An In atom (bonded to 4 O at 2.03 to 2.13 Å) in low-density amorphous InGaZnO₄ (5.24 g/cm³) (pristine, quenched model 2) was studied in r²SCAN with semicore states (remark: such values missed their lab check, which had only other elements; a learned potential made the glass), where its quadrupole coupling C_Q of ¹¹⁵In equals 236 MHz.
An In atom (bonded to 4 O and 1 H; to 5 O without the defect; 2.04 Å from the defect) at an O vacancy holding one H (charge +1; as H on metal; the missing O was bonded to 2 In and 1 Zn; nearest metals In at 1.9 Å, In at 2.2 Å, Zn at 3.0 Å, Ga at 3.2 Å and In at 3.7 Å) in amorphous multicomponent oxide with In, Ga and Zn cations in a mole ratio of 3:1:1 was studied in HSE06 on r²SCAN geometries (remark: such values missed their lab check, which had only other elements; a learned potential made the glass; includes a lasting rearrangement of the glass), where its quadrupole coupling C_Q of ¹¹⁵In equals 242 MHz.
An In atom (bonded to 5 O at 2.08 to 2.17 Å) in amorphous multicomponent oxide with In, Ga and Zn cations in a mole ratio of 2:1:1 (pristine, quenched model 1) was studied in r²SCAN with semicore states (remark: such values missed their lab check, which had only other elements; a learned potential made the glass), where its quadrupole coupling C_Q of ¹¹⁵In equals 135 MHz.
An In atom (bonded to 6 O; 3.47 Å from the defect) at an O vacancy holding one H (charge +1; as H on metal; the missing O was bonded to 2 Ga and 1 Zn; nearest metals Ga at 1.7 Å, Zn at 1.9 Å, Ga at 2.1 Å, Ga at 2.9 Å and In at 3.5 Å) in amorphous multicomponent oxide with In, Ga and Zn cations in a mole ratio of 1:3:2 was studied in DFT (r2SCAN) (remark: such values missed their lab check, which had only other elements; a learned potential made the glass), where its quadrupole coupling C_Q of ¹¹⁵In equals 306 MHz and its field-gradient asymmetry η equals 0.74.
An In atom (bonded to 6 O; 2.63 Å from the defect) at an O vacancy (charge +2; the missing O was bonded to 3 In and 1 Zn; nearest metals Zn at 1.9 Å, In at 2.3 Å, In at 2.4 Å, In at 2.6 Å and In at 3.4 Å) in amorphous multicomponent oxide with In, Ga and Zn cations in a mole ratio of 3:1:2 was studied in DFT (r2SCAN) (remark: such values missed their lab check, which had only other elements; a learned potential made the glass; includes a lasting rearrangement of the glass), where its quadrupole coupling C_Q of ¹¹⁵In equals 77 MHz and its field-gradient asymmetry η equals 0.63.
Within DFT (r2SCAN), an In atom (bonded to 6 O; 3.47 Å from the defect) at interstitial H (charge -1; as a hydroxyl; nearest metals Ga at 2.4 Å, In at 2.6 Å, In at 2.7 Å, In at 2.8 Å and In at 3.2 Å) in amorphous multicomponent oxide with In, Ga and Zn cations in a mole ratio of 4:1:1 (remark: such values missed their lab check, which had only other elements; a learned potential made the glass; metals trap two of the electrons, and in HSE06 such forms are almost never as stable as charge +1; includes a lasting rearrangement of the glass) is found to have a quadrupole coupling C_Q of ¹¹⁵In of 199 MHz and a field-gradient asymmetry η of 0.77.
An In atom (bonded to 5 O; 2.97 Å from the defect) at an O vacancy holding one H (charge -1; as H on metal; the missing O was bonded to 2 In and 1 Ga; nearest metals Ga at 2.0 Å, In at 2.7 Å, In at 3.0 Å, In at 3.1 Å and In at 3.4 Å) in amorphous multicomponent oxide with In, Ga and Zn cations in a mole ratio of 10:1:1 was studied in HSE06 on r²SCAN geometries (remark: such values missed their lab check, which had only other elements; a learned potential made the glass; it may ionize in a larger cell; metals trap two of the electrons, and in HSE06 such forms are almost never as stable as charge +1; includes a lasting rearrangement of the glass), where its quadrupole coupling C_Q of ¹¹⁵In equals 146 MHz.
An In atom (with a share of the trapped electrons; neighbours O at 2.26, 2.32, 2.47 and 2.51 Å; nearest metal Ga at 3.12 Å; 3.08 Å from the defect) at interstitial H (charge -1; as a hydroxyl; nearest metals Zn at 2.4 Å, In at 2.5 Å, In at 2.6 Å, In at 2.9 Å and In at 3.1 Å) in amorphous multicomponent oxide with In, Ga and Zn cations in a mole ratio of 5:1:3 was studied in HSE06 on r²SCAN geometries (remark: such values missed their lab check, which had only other elements; a learned potential made the glass; it may ionize in a larger cell; metals trap two of the electrons, and in HSE06 such forms are almost never as stable as charge +1; includes a lasting rearrangement of the glass), where its quadrupole coupling C_Q of ¹¹⁵In equals -217 MHz and its field-gradient asymmetry η equals 0.43.
Within DFT (r2SCAN), an In atom (with a share of the trapped electrons; neighbours O at 2.14, 2.19, 2.41 and 2.44 Å; nearest metal Ga at 2.98 Å; 1.62 Å from the defect) at an O vacancy (charge 0; the missing O was bonded to 1 In and 2 Ga; nearest metals In at 1.6 Å, Ga at 1.7 Å, Ga at 2.9 Å, In at 3.1 Å and Zn at 3.4 Å) in amorphous multicomponent oxide with In, Ga and Zn cations in a mole ratio of 1:2:1 (remark: such values missed their lab check, which had only other elements; a learned potential made the glass; includes a lasting rearrangement of the glass; the sign means little, as η is near 1) is found to have a quadrupole coupling C_Q of ¹¹⁵In of 354 MHz and a field-gradient asymmetry η of 0.97.
An In atom (bonded to 5 O; 3.05 Å from the defect) at an O vacancy (charge 0; the missing O was bonded to 2 In and 1 Ga; nearest metals In at 1.7 Å, In at 1.8 Å, Ga at 2.4 Å, In at 3.0 Å and Ga at 3.4 Å) in amorphous multicomponent oxide with In, Ga and Zn cations in a mole ratio of 3:2:1 was studied in LAK on r²SCAN geometries (remark: such values missed their lab check, which had only other elements; a learned potential made the glass), where its quadrupole coupling C_Q of ¹¹⁵In equals 231 MHz.
Within LAK on r²SCAN geometries, an In atom (bonded to 4 O; 3.24 Å from the defect) at interstitial H (charge +1; as a hydroxyl; nearest metals Zn at 2.6 Å, In at 2.7 Å, In at 2.7 Å, In at 2.9 Å and Zn at 2.9 Å) in amorphous In-Ga-Zn oxide (In:Ga:Zn = 5:1:6) (remark: such values missed their lab check, which had only other elements; a learned potential made the glass) is found to have a quadrupole coupling C_Q of ¹¹⁵In of 284 MHz.
An In atom (bonded to 6 O; 3.92 Å from the defect) at an O vacancy holding one H (charge +1; as H on metal; the missing O was bonded to 4 In; nearest metals In at 1.9 Å, In at 2.2 Å, In at 2.3 Å, In at 2.5 Å and In at 3.7 Å) in amorphous In2O3 was studied in HSE06 on r²SCAN geometries (remark: such values missed their lab check, which had only other elements; a learned potential made the glass), where its quadrupole coupling C_Q of ¹¹⁵In equals -143 MHz.
Within HSE06 on r²SCAN geometries, an In atom (bonded to 6 O; 2.31 Å from the defect) at an O vacancy holding one H (charge +1; as H on metal; the missing O was bonded to 3 In and 1 Ga; nearest metals Ga at 1.8 Å, In at 2.3 Å, In at 2.4 Å, In at 2.8 Å and In at 3.7 Å) in indium gallium oxide (amorphous, 3 In per 1 Ga) (remark: such values missed their lab check, which had only other elements; a learned potential made the glass) is found to have a quadrupole coupling C_Q of ¹¹⁵In of -364 MHz.
An In atom (bonded to 6 O at 2.10 to 2.36 Å) in amorphous multicomponent oxide with In, Ga and Zn cations in a mole ratio of 4:2:3 (pristine, quenched model 4) was studied in DFT (r2SCAN) (remark: such values missed their lab check, which had only other elements; a learned potential made the glass), where its quadrupole coupling C_Q of ¹¹⁵In equals 211 MHz and its field-gradient asymmetry η equals 0.71.
Within DFT (r2SCAN), an In atom (bonded to 4 O; to 5 O without the defect; 3.89 Å from the defect) at an O vacancy holding one H (charge -1; as H on metal; the missing O was bonded to 1 In and 2 Ga; nearest metals In at 1.5 Å, Ga at 1.7 Å, Ga at 2.7 Å, Ga at 3.5 Å and In at 3.7 Å) in indium gallium oxide (amorphous, 1 In per 1 Ga) (remark: such values missed their lab check, which had only other elements; a learned potential made the glass; metals trap two of the electrons, and in HSE06 such forms are almost never as stable as charge +1) is found to have a quadrupole coupling C_Q of ¹¹⁵In of 267 MHz and a field-gradient asymmetry η of 0.41.